We ran DFT-HSE06 on V2SSe3 [P3m1] (+2% biaxial strain in the (0001) plane) and found that its largest local magnetic moment (spin contribution) is 1.272 μB.